First-principles data

Formula, Symmetry, Case, Theory, Remark, Result
"SiHMe3 adsorbed on Si(100)-(2×1), with one NH2 and one H on each dimer, and every NH2 on the same side of the row", -, 0.85 intact molecules per nm², HSE06-D3//r²SCAN+rVV10, not checked against measurements, adsorption energy (negative if bound) -0.47 eV
"bare Pt(110) following chlorine adsorption, 4.6 × 10¹⁴ cm⁻² Cl added", -, "reaction Cl(g) → Cl(surface), 0.87 nm² surface cell", rev-vdW-DF2//r²SCAN+rVV10, r2SCAN+rVV10 missed its lab check; its electronic state is in doubt; r2SCAN+rVV10's magnetism here may be an artefact, "avg. reaction energy, zero to current coverage -3.41 eV"
Si dangling bond with three Si back-bonds in the near-interface region of Si(001) covered by SiO₂, -, "0.7 Å into the Si from interface 2, total charge 0, reaction: Si• + H2 → Si-H + H", HSE06 hybrid DFT, "one path at one site in one model; the released atom ends up bonded, not free; an end point may not be fully relaxed; more than one step, with one saddle converged; the path dips below its end; this method missed its lab check", reverse reaction barrier 1.06 eV
alpha-quartz SiO2, P3221, interstitial N, DD-RSH-CAM, -, "shortest N–O bond length, q = +3 1.04 angstrom; shortest N–O bond length, q = +2 1.10 angstrom; shortest N–O bond length, q = +1 1.16 angstrom; shortest N–O bond length, q = 0 1.29 angstrom; shortest N–O bond length, q = -1 1.41 angstrom; shortest N–Si bond length, q = -3 1.65 angstrom"
Σ17(410) coincidence site lattice boundary between fcc gold grains tilted symmetrically about [001], -, -, PBEsol + Landauer transport, the same calculation in r2SCAN missed its lab check, area-specific resistance 0.213 fΩ m²; R̄ 15.8 %; Landauer G/A 0.7430 ×10¹⁵ S/m²
neutral Si atom interacting with a neutral Os atom in vacuum, -, "classical trajectories on the repulsive branch of the lowest potential curve found, at the stated c.m. energy", scalar-relativistic CCSD(T), not checked against measurements, diffusion cross-section Q⁽¹⁾ at E = 100 eV 3.89 Å²; diffusion cross-section Q⁽¹⁾ at E = 300 eV 2.43 Å²
CaCu5-type LaCu5, P6/mmm, -, RPBE, not checked against measurements, electron-phonon coupling strength λ 0.501; λ_tr (∥ a) 0.504; transport electron-phonon coupling constant λ_tr along c 0.564; Allen-Dynes logarithmic average phonon frequency 10.7 meV
HfN, Fm-3m, "W migration by the vacancy mechanism, on Hf's site, paired with a vacancy of Hf", PBEsol on r²SCAN geometries, the same calculation in r2SCAN missed its lab check, Q at fixed vacancy concentration 4.30 eV